Simulation summary

compound	space group	case	functional	remark	result
K3Na3Cd3Sn2PbS12	C2	-	r²SCAN	-	volume 27 Å³/atom
Ag2PbBr4	C2/m	-	r²SCAN	-	energy of formation -0.8 eV/atom
ScPtSn	-	(110) film, about 9 Å thick	r²SCAN	-	density of states within about 0.2 eV of the Fermi level 0.666 states/eV per atom
ordered GaTe₀.₅S₀.₅	-	substitutional cadmium impurity at the gallium site (Cd_Ga) (next to 1 Ga and 3 Te) in a sheet, 1-in-18 replacement	WC	doubtful	work function 4.8 eV
InGaAl2O6	C2/c	(100) surface, 8.0 Å film	rMS-RPBEl	doubtful: it includes the strain energy of another functional's geometry	surface energy 0.2 J/m2
Zn₆Hg₂S₆TeSe	Imm2	-	HSE	-	density 5.418 g/cm³; mean distance to the nearest neighbour 2.397 Å; lattice constant a 8.006 Å; lattice constant b 8.028 Å; lattice constant c 11.37 Å; mean distance from Se to its 4 nearest neighbours 2.494 Å
Rb₂VBr₆	Fm3̄m	neutral interstitial xenon atom (Xeᵢ), 36-atom supercell	GGA-PBEsol	-	largest shift of a host atom 2.982 Å
Co₄Pt₃Mn₂	C2/m	-	HSE	-	net moment 1.9 μB/atom
SnGe₂Si₃N₈	R3m	neutral missing nitrogen atom (v_N) (next to 3 Si and 1 Sn), 28-site supercell, all Δμ = 0 relative to the elemental phases	r²SCAN	-	defect formation energy 3.4 eV
Sc₂Co₄MgZn	Amm2	-	vdW-DF-cx	-	calculated band gap 0.0 eV
ErAuSn(101̄0) surface	P6₃mc	thickness t = 4.0 Å	GGA-PBEsol	-	mean distance to the nearest neighbour 2.802 Å; distance between the film's outermost nuclei 3.368 Å; shortest distance between two atoms 2.691 Å
In₂V₂O₇(110) surface	C2/m	thickness t = 10.3 Å	GGA-PBEsol	-	electron affinity 5.0 eV
Ca₂ZnGa₇	P4̄m2	-	r2SCAN+SOC	-	density of states within about 0.4 eV of the Fermi level 0.213 states/eV per atom
BaCd₂(110) surface	Imma	thickness t = 11.0 Å	HSE	-	work function 2.9 eV
Rh₃PtAl₄	P4/mmm	neutral platinum-on-aluminum antisite (Pt_Al) (next to 8 Rh), 32-atom supercell	HSE	-	density of states within about 0.4 eV of the Fermi level 0.287 states/eV per atom
Ni₂Sn	P6₃/mmc	-	GGA-PBEsol	-	density of states within about 0.4 eV of the Fermi level 0.596 states/eV per atom